Calculated properties

Compound & Symmetry & System & Theory & Remark & Magnetic moment per atom [μB/atom] \\
\hline
Ca$_{2}$RuAu$_{3}$O$_{6}$ & No. 12 & - & optPBE-vdW & - & 0.2 \\
Fe$_{3}$SnS$_{2}$ & No. 194 & - & rVV10+SOC & - & 1.2 \\
B2 FeAl & - & - & HISS & doubtful: the cells may be in different spin or electronic states, so their differences needn't come from the stated change & 0.9 \\
Mn$_{3}$FePd$_{2}$ & No. 123 & - & OFR2 & - & 1.9 \\
Fe$_{6}$GaTl & No. 123 & - & HSE06 & doubtful: it relaxed to a cell whose proportions differ from the given one's by over 8% & 2.2 \\
UAu$_{2}$Si$_{2}$ & No. 139 & - & HISS & - & 0.0 \\
GdPd2Al3 & P6/mmm & - & mBEEF & - & 1.2 \\
SnVS$_{3}$Se & No. 6 & - & HSE06 & - & 0.2 \\
CsCrTe2 & R3m & at 1 GPa & HSE06 & - & 0.8 \\
ScHfCoZn & P4mm & spins ferromagnetic & vdW-DF-cx & doubtful & 0.1 \\
Cr$_{3}$Fe$_{2}$Co$_{2}$ & No. 8 & - & PBEsol & - & 1.0 \\
Fe$_{6}$Co & No. 166 & pressurized to 4.5 GPa & HSE06 & - & 2.6 \\
FeCo$_{2}$Pt$_{5}$ & No. 74 & - & r2SCAN & - & 1.2 \\
MnTaSe$_{3}$ & No. 11 & - & LDA & - & 0.0 \\
EuAgTeF & No. 129 & under uniaxial strain of +3% in the [110] direction & HSE06 & - & 1.8 \\
ZrPt$_{5}$Co$_{2}$ & No. 139 & alternating spin-up and spin-down (100) planes & HSE12s & - & 0.0 \\